Calculated properties

compound	symmetry	system	functional	remark	result
Mn at the [1$\bar{1}$00](11$\bar{2}$4) STGB in hcp Ru (tilt axis [1$\bar{1}$00], boundary plane (11$\bar{2}$4))	-	substituting for Ru 2.6 Å from the boundary plane, one solute atom per 0.65 nm²	DFT (r2SCAN)	this method missed its lab check	solute segregation energy, referenced to a substitutional site in bulk Ru (negative values favour segregation) 0.00 eV
beryllium- and silicon-codoped wurtzite GaN, with 25% and 25% of cation sites occupied, respectively	-	stress-free, one quasi-random Ga24Be12Si12N48 cell, uniform polarization reversal through the layered hexagonal structure	DFT (r2SCAN)	the same calculation in r2SCAN+rVV10 missed its lab check; real films switch at far lower fields	ideal coercive field from the steepest point of the switching energy profile, forward 42.9 MV/cm; intrinsic coercive field from the maximum slope of the switching path, backward 43.8 MV/cm
OH-terminated β-Ga$_{2}$O$_{3}$(010) with 5.8 terminal and 5.8 bridging hydroxyls per nm²	-	Si atom (in Cl5Si2; bonded to 2 Cl and Si, and to 2 O of the surface) of the adsorbed product of the step O-H* + Si2Cl6 → O-Si(SiCl3)Cl2* + HCl (SiCl3 = trichlorosilyl), coverage 0.73 per nm²	PBEsol ΔSCF on r2SCAN+rVV10 geometries	not checked against measurements; the product may have lower forms	Si 2p3/2 core-level shift (CLS) from the line of Si with bonds to 3 Cl and to Si in gas-phase Si$_{2}$Cl$_{6}$ -1.89 eV
a-Sc$_{2}$O$_{3}$	-	one Ne atom, at one cell's lowest site, centred 2.06 Å from the nearest atom of the undisturbed glass, closest contact Ne to O 2.33 Å, at rest	r2SCAN+rVV10	a learned potential made the glass	highest harmonic frequency from the guest-only partial Hessian 290 cm-1; 2nd highest harmonic frequency of the guest (host atoms fixed) 230 cm-1; harmonic wavenumber ν̃ of the 3rd highest guest mode in a rigid glass matrix 170 cm-1
a bilayer of H-WSeTe (Se-W-Te from the bottom) on H-WSeTe (Te-W-Se from the bottom) in AbA CbC stacking	-	sites lettered from the bottom, anions in capitals	HSE06 on r2SCAN+rVV10 geometries	not checked against measurements	vacuum-aligned VBM at Γ (upper-side vacuum) -4.461 eV; contribution of layer 1 from the bottom to the valence band maximum 50 %; contribution of layer 2 from the bottom to the valence band maximum 50 %; conduction band edge at K with respect to the vacuum level above the slab -3.109 eV; CBM weight on layer 1 from the bottom 50 %; CBM weight on layer 2 from the bottom 50 %
ordered Hf$_{0.5}$Zr$_{0.5}$O$_{2}$	No. 7	H–W defect pair ($\mathrm{H_{i}}$–$\mathrm{W_{Hf}}$), polar orthorhombic phase, Hf and Zr in alternate (001) planes, charge -2, C1 symmetry, local vibrational mode: the 2nd highest of 3	RPBE at r2SCAN's lattice	-	harmonic vibrational frequency 1295 cm-1
rutile GeO$_{2}$	-	interstitial Pd ($\mathrm{Pd_{i}}$)	r2SCAN with HSE06 band edges	a further charge may be stable; a lower state may be missing	maximum stable charge state, q$_{max}$ 4 e; minimum stable charge state 0.00 e
cubic Si	No. 227	arsenic interstitial at the 90° Shockley partial, Burgers vector 1/6⟨112⟩, line along ⟨110⟩, glide plane (111), core structure: glide set, with the single-period reconstruction, one defect per 15.4 Å of line	HSE06 on r2SCAN geometries	not checked against measurements	lowest-formation-energy charge state in the dislocation core, E$_{F}$ at midgap 0.00 e; ground-state charge of the defect in bulk material away from the dislocation, E$_{F}$ at the middle of the band gap 0.00 e; ε(+1/0) − E$_{VBM}$,bulk at the core 0.27 eV; ε(0/-1) − E$_{VBM}$,bulk at the core 0.68 eV; Fermi level above the bulk VBM at which the defect in the bulk changes between charge states +3 and 0 0.36 eV; Fermi level above the bulk VBM at which the defect in the bulk changes between charge states 0 and -1 0.81 eV
O diffusion along the Σ19 (331)[1-10] symmetric tilt grain boundary in fcc Cu	-	-	DFT (r2SCAN)	this method missed its lab check	Q ∥ [1$\bar{1}$0] (incl. any defect formation) 0.16 eV; Q ∥ [11$\bar{6}$] (incl. any defect formation) 1.21 eV; activation energy in the easiest direction minus the bulk value -0.43 eV; difference between grain-boundary and bulk activation energies plus segregation energy (lowest-barrier direction) -1.47 eV
(2×1)-reconstructed Si$_{0.5}$Ge$_{0.5}$(100) surface with each dimer atom terminated by one chlorine atom	-	etch step (*Si)2SiCl2 + Cl2(g) → (*Si)SiCl3 + *SiCl (Cl2 breaking the Si-Si back bond; once the site has reacted with 1 Cl2), at the Si that starts bonded to Cl at 2.04, Cl at 2.06, Si at 2.33 and Si at 2.33 Å, whose 2.33 Å bond breaks, 1.22 nm² cell	r2SCAN+rVV10	includes the strain of a crowded layer; its k-points omit Γ, so the gap may be too wide; one random arrangement of the alloy	HOMO level of the slab before the etch step (E$_{vac}$ = 0) -6.28 eV; slab LUMO energy vs. vacuum before the reaction step -4.86 eV
α-cristobalite SiO$_{2}$(101) with 4.9 Q3 silanols (single Si-OH) per nm²	-	reaction O-Fe(iPr-amd)* + H2 → O-FeH* + HiPr-amd (co-reactant's ligand exchange; following O-H* + Fe(iPr-amd)2 → O-Fe(iPr-amd)* + HiPr-amd; the grafted Fe is bonded to one O and one OH of the surface; iPr-amd = N,N'-diisopropylacetamidinato), 1.63 nm² cell	transition-state theory on ωB97M-V//r2SCAN+rVV10	r2SCAN+rVV10 missed its lab check on barriers; a lower path may exist; the products lie above the transition state	log10 r (r in s⁻¹ per free site), from the gas phase at 1 Torr and 100 °C -6.9; log10 r (r in s⁻¹ per free site), from the gas phase at 1 Torr and 200 °C -4.6; log10 r (r in s⁻¹ per free site), from the gas phase at 1 Torr and 300 °C -3.1; log10 r (r in s⁻¹ per free site), from the gas phase at 1 Torr and 400 °C -2.1
gaseous (SiMe2OMe)2O	-	name: 1,3-dimethoxytetramethyldisiloxane	G0W0@ωB97X-D3(BJ)//ωB97X-D3(BJ)	-	binding energy of occupied level 13, counted from the highest, with levels of like energy grouped 14.4 eV; binding energy of occupied level 14, counted from the highest, with levels of like energy grouped 14.6 eV; binding energy of occupied level 15, counted from the highest, with levels of like energy grouped 15.1 eV; binding energy of occupied level 16, counted from the highest, with levels of like energy grouped 15.5 eV; binding energy of occupied level 17, counted from the highest, with levels of like energy grouped 15.9 eV; binding energy of occupied level 18, counted from the highest, with levels of like energy grouped 16.3 eV